{"formula": "SrPtSb", "sg": "P-6m2", "case": "Sn substituting for Sb, under +0.75% of biaxial strain in the (0001) plane (on the ordered crystal's own axes), 25% Sn", "xc": "DFT (PBEsol)", "lattice constant a [Å]": 4.545, "lattice constant c [Å]": 4.386, "mean distance from the doped site to its 3 nearest neighbours [Å]": 2.620, "change in volume per atom [%]": -0.208}
{"formula": "TaWS₄", "sg": "No. 187", "case": "P(S) center (next to 3 Ta), 1 in every 16 substituted", "xc": "PBE+D3(BJ)", "lattice constant a [Å]": 3.229, "lattice constant c [Å]": 12.01, "mean distance from the doped site to its 3 nearest neighbours [Å]": 2.454, "change in volume per atom [%]": -0.096}
{"formula": "ordered Ag₂S₀.₅Se₀.₅", "sg": "No. 38", "xc": "DFT (PBE)", "lattice constant a [Å]": 7.915, "lattice constant b [Å]": 4.651, "lattice constant c [Å]": 7.712}
{"formula": "ScTaMo₄", "sg": "No. 216", "case": "W(Mo) center, 25% W substitution", "xc": "DFT (PBE)", "lattice constant a [Å]": 7.515, "mean distance from the doped site to its 6 nearest neighbours [Å]": 2.665, "change in volume per atom [%]": 0.532}
{"formula": "Co₂HfSi₂", "sg": "No. 139", "case": "Sc(Hf) center, 1 in every 5, with -1.5% equibiaxial strain parallel to (001) in the ordered crystal's frame", "xc": "DFT (PBE)", "lattice constant a [Å]": 3.680, "lattice constant c [Å]": 9.709, "mean distance from the doped site to its 16 nearest neighbours [Å]": 2.952, "change in volume per atom [%]": 0.090}
{"formula": "ordered Sn₀.₂Si₀.₃Ge₀.₅", "sg": "No. 160", "xc": "r2SCAN meta-GGA", "lattice constant a [Å]": 4.082, "lattice constant c [Å]": 50.16}
{"formula": "ordered Ga₀.₅Al₀.₅Sb", "sg": "No. 115", "case": "Cd(Ga) center, 25% Cd substitution", "xc": "DFT (PBE)", "lattice constant a [Å]": 4.430, "lattice constant c [Å]": 6.257, "mean distance from the doped site to its 4 nearest neighbours [Å]": 2.775, "change in volume per atom [%]": 1.881}
{"formula": "In3Al3P5As", "sg": "P3m1", "xc": "DFT (PBEsol)", "lattice constant a [Å]": 4.021, "lattice constant c [Å]": 19.91}